Al2PAs [Pmc21] (+1.5% uniaxial strain along [100], other dimensions held) was studied in r2SCAN, where its nearest-neighbor distance averaged over all atoms equals 2.403 Å, its shortest P–X distance (X in the first shell) equals 2.378 Å and its longest center-to-vertex distance in the P coordination polyhedron equals 2.399 Å. Re5Ga [Cmmm] (on the lattice of Mn5Ga) was studied in PBEsol, where its nearest-neighbor distance averaged over all atoms equals 2.427 Å and its mean distance between the Re site and its first-shell neighbors equals 2.576 Å. Within r2SCAN, CaPtAl₂ [R3m] (same cell size and shape as BaPtAl₂) is found to have a nearest-neighbor distance averaged over all atoms of 2.735 Å and a mean bond length between the Ca site and its 11 nearest neighbours of 3.617 Å. PdSn₄ [Ccce] (same cell size and shape as AuSn₄) was studied in r2SCAN, where its nearest-neighbor distance averaged over all atoms equals 2.826 Å and its mean bond length between the Pd site and its 8 nearest neighbours equals 2.837 Å. Within PBEsol, BaAl₂O₄ [C2] (-3.6% uniaxial deformation along [001], cell otherwise fixed) is found to have a nearest-neighbor distance averaged over all atoms of 1.875 Å and a longest center-to-vertex distance in the Ba coordination polyhedron of 3.571 Å. Within HSE06+D3, PtN2O2 [R-3m] (+4.5% biaxial strain in the (0001) plane, other dimensions held) is found to have a nearest-neighbor distance averaged over all atoms of 1.676 Å, a shortest Pt–X distance (X in the first shell) of 2.059 Å and a longest center-to-vertex distance in the Pt coordination polyhedron of 2.059 Å. Within HSE06, FrRbAg₂Te₂ [P3̄m1] (same cell size and shape as FrKAg₂Te₂) is found to have a nearest-neighbor distance averaged over all atoms of 3.147 Å and a mean bond length between the Rb site and its 12 nearest neighbours of 3.747 Å. Within r2SCAN, Pb₇Ge₄Si [P3m1] (same cell size and shape as Sn₇Ge₄Si) is found to have a nearest-neighbor distance averaged over all atoms of 2.657 Å and a mean bond length between the Pb site and its 4 nearest neighbours of 2.745 Å. ordered Cd₀.₅Zn₀.₅S [P4̄m2] (+1.6% uniaxial deformation along [001], cell otherwise fixed) was studied in r2SCAN, where its nearest-neighbor distance averaged over all atoms equals 2.411 Å, its shortest Zn–X distance (X in the first shell) equals 2.367 Å and its longest center-to-vertex distance in the Zn coordination polyhedron equals 2.367 Å. LuVO₄ [I4₁/a] (same cell size and shape as ScVO₄) was studied in r2SCAN, where its nearest-neighbor distance averaged over all atoms equals 1.794 Å and its mean bond length between the Lu site and its 8 nearest neighbours equals 2.244 Å. MgCd2S2Te [P3m1] (+4.5% biaxial strain in the (0001) plane, other dimensions held) was studied in HSE06, where its nearest-neighbor distance averaged over all atoms equals 2.637 Å, its shortest Te–X distance (X in the first shell) equals 2.816 Å and its longest center-to-vertex distance in the Te coordination polyhedron equals 2.854 Å. Within r2SCAN, Al₅P₃BiSb [R3m] (sheared by +3.6% between the [11̄00] and [0001] axes) is found to have a nearest-neighbor distance averaged over all atoms of 2.453 Å, a shortest Bi–X distance (X in the first shell) of 2.621 Å and a longest center-to-vertex distance in the Bi coordination polyhedron of 2.726 Å. AlB2-type MnB₂ (sheared by +2.25% between the [0001] and [112̄0] axes) was studied in r2SCAN, where its nearest-neighbor distance averaged over all atoms equals 1.916 Å, its shortest Mn–X distance (X in the first shell) equals 2.278 Å and its longest center-to-vertex distance in the Mn coordination polyhedron equals 2.322 Å. B19 NbPt (+1.6% uniaxial deformation along [001], cell otherwise fixed) was studied in r2SCAN, where its nearest-neighbor distance averaged over all atoms equals 2.789 Å, its shortest Pt–X distance (X in the first shell) equals 2.789 Å and its longest center-to-vertex distance in the Pt coordination polyhedron equals 2.937 Å. Ba₃SrZn₂P₂Sb₂ [Pm] (same cell size and shape as Ba₃SrZn₂As₂Sb₂) was studied in r2SCAN, where its nearest-neighbor distance averaged over all atoms equals 2.698 Å and its mean distance between the P site and its first-shell neighbors equals 2.279 Å. delafossite YCuO₂ [R3̄m] (biaxially strained by +2.4% in the (0001) plane, cell otherwise fixed) was studied in PBEsol, where its nearest-neighbor distance averaged over all atoms equals 1.941 Å, its shortest Cu–X distance (X in the first shell) equals 1.820 Å and its longest center-to-vertex distance in the Cu coordination polyhedron equals 1.820 Å. LaAu₂AgZn₂ [P3̄m1] (same cell size and shape as SrAu₂AgZn₂) was studied in r2SCAN, where its nearest-neighbor distance averaged over all atoms equals 2.762 Å and its mean bond length between the La site and its 14 nearest neighbours equals 3.412 Å. Within r2SCAN, BaCu₂O₂ [I4₁/amd] (sheared by +6.75% between the [001] and [100] axes) is found to have a nearest-neighbor distance averaged over all atoms of 1.986 Å, a shortest O–X distance (X in the first shell) of 1.819 Å and a longest center-to-vertex distance in the O coordination polyhedron of 1.834 Å. ScGa₂N₃ [Imm2] (same cell size and shape as ScIn₂N₃) was studied in r2SCAN, where its nearest-neighbor distance averaged over all atoms equals 2.103 Å and its mean bond length between the Ga site and its 4 nearest neighbours equals 2.115 Å. Al₄NPAs₂ [Amm2] (same cell size and shape as Ga₄NPAs₂) was studied in r2SCAN, where its nearest-neighbor distance averaged over all atoms equals 2.185 Å and its mean distance between the Al site and its first-shell neighbors equals 2.209 Å. Within r2SCAN, MgTiO3 [R3c] (on the lattice of MgSnO3) is found to have a nearest-neighbor distance averaged over all atoms of 1.923 Å and a mean bond length between the Ti site and its 6 nearest neighbours of 2.050 Å. RbCa₂Cl₅ [Immm] (sheared by +2.4% between the [010] and [100] axes) was studied in HSE06, where its nearest-neighbor distance averaged over all atoms equals 2.862 Å, its shortest Ca–X distance (X in the first shell) equals 2.711 Å and its longest center-to-vertex distance in the Ca coordination polyhedron equals 2.882 Å. TiNbGa6 [P4/mmm] (on the lattice of TiNbAl6) was studied in r2SCAN, where its nearest-neighbor distance averaged over all atoms equals 2.704 Å and its mean bond length between the Ga site and its 12 nearest neighbours equals 2.819 Å. InAl₄P₃As₂ [I4̄m2] (same cell size and shape as InGa₄P₃As₂) was studied in r2SCAN, where its nearest-neighbor distance averaged over all atoms equals 2.418 Å and its mean bond length between the Al site and its 4 nearest neighbours equals 2.401 Å. MgMn₃SeSTe₂ [Pm] (same cell size and shape as MgCd₃SeSTe₂) was studied in r2SCAN, where its nearest-neighbor distance averaged over all atoms equals 2.630 Å and its mean bond length between the Mn site and its 4 nearest neighbours equals 2.702 Å. Cu₂CdPbS₂Se₂ [C2] (sheared by +3.6% between the [010] and [100] axes) was studied in r2SCAN, where its nearest-neighbor distance averaged over all atoms equals 2.395 Å, its shortest Se–X distance (X in the first shell) equals 2.439 Å and its longest center-to-vertex distance in the Se coordination polyhedron equals 2.709 Å. Within r2SCAN, K₂AlInO₄ [P2/m] (same cell size and shape as K₂ScInO₄) is found to have a nearest-neighbor distance averaged over all atoms of 2.238 Å and a mean bond length between the Al site and its 6 nearest neighbours of 2.067 Å. Within r2SCAN, NaCd₂GaO₄ [I4̄2m] (same cell size and shape as AgCd₂GaO₄) is found to have a nearest-neighbor distance averaged over all atoms of 2.005 Å and a mean bond length between the Na site and its 4 nearest neighbours of 2.345 Å. Cs₂BaCd₂Se₄ [C2/m] (+3.6% uniaxial deformation along [100], cell otherwise fixed) was studied in r2SCAN, where its nearest-neighbor distance averaged over all atoms equals 2.955 Å, its shortest Ba–X distance (X in the first shell) equals 3.253 Å and its longest center-to-vertex distance in the Ba coordination polyhedron equals 3.933 Å. ordered Sc₀.₇₅Al₀.₂₅N [I4/mmm] (biaxially strained by +1% in the (001) plane, cell otherwise fixed) was studied in HSE06, where its nearest-neighbor distance averaged over all atoms equals 2.151 Å, its shortest Sc–X distance (X in the first shell) equals 2.181 Å and its longest center-to-vertex distance in the Sc coordination polyhedron equals 2.278 Å. Within HSE06, ordered Si₀.₅Ge₀.₅ [P6̄m2] (sheared by +1.2% between the [0001] and [112̄0] axes) is found to have a nearest-neighbor distance averaged over all atoms of 2.389 Å, a shortest Ge–X distance (X in the first shell) of 2.395 Å and a longest center-to-vertex distance in the Ge coordination polyhedron of 2.476 Å. Within HSE06, ordered Mg₀.₂₅Zn₀.₇₅S [R3m] (same cell size and shape as MgZn₃Se₄) is found to have a nearest-neighbor distance averaged over all atoms of 2.472 Å and a mean bond length between the S site and its 4 nearest neighbours of 2.496 Å.